BaPb3 in R-3m, rhombohedral, uniaxially strained by +0.75% along [0001] by PBEsol -> density of states within about 0.4 eV of the Fermi energy 0.508 states/eV per atom, uniaxial stress (tension positive) 0.446 GPa
TaRh in Pnma, orthorhombic by SCAN -> density of states within about 0.4 eV of the Fermi energy 0.721 states/eV per atom
Ti4RuFe3 in I4/mmm, tetragonal, at 6 GPa by v2-sregTM (remark: doubtful: the average over energy may be far from the value at the Fermi level itself, and can even change the other way) -> density of states within about 0.4 eV of the Fermi energy 0.338 states/eV per atom
W3Si5C8 in P3m1, trigonal by HSE06 -> density of states within about 0.4 eV of the Fermi energy 0.224 states/eV per atom